Computed values

C$_7$H$_4$Br$_2$O in P2$_1$/m, no. 11 by HSE06+D3 -> lattice constant a 4.085 Å, lattice constant b 14.87 Å, lattice constant c 6.153 Å, density 2.346 g/cm³, mean distance to the nearest neighbour 1.259 Å, β of the conventional cell 91.82 °